| compound | symmetry | case | method | remark | result |
|---|---|---|---|---|---|
| NdGaSb2 | I-42d | neutral Ga vacancy | r²SCAN | 4f moments left out | ΔM_tot per vacancy 0.00 μB |
| CuAlTe2 | I-42d | - | r²SCAN | - | atomic volume 27.4 Å3/atom |
| Bi₆O₈Se | R3̄ | - | HSE06 | - | atomic volume 20.3 Å3/atom |
| SrIn₂Se₂S₂ | Cccm | start: r²SCAN | G0W0 from r²SCAN | - | lowest direct Eg^QP (G0W0 from r2SCAN) 3.41 eV; difference between the direct and fundamental band gaps (G0W0 from r2SCAN) 0.07 eV |
| MgHf2N3 | Pnma | - | r²SCAN | - | atomic volume 11.2 Å3/atom |
| BaInF5 | P21/c | - | r²SCAN | - | magnetic moment per atom 0.00 μB per atom |
| CaMnCl₄ (calcium manganese chloride) | P2/c | - | r²SCAN+U+rVV10 | - | bulk modulus B 41 GPa |
| Sr₆NbO₈ (strontium niobium oxide) | Fm3̄m | - | HSE06 | - | formation enthalpy -2.77 eV/atom |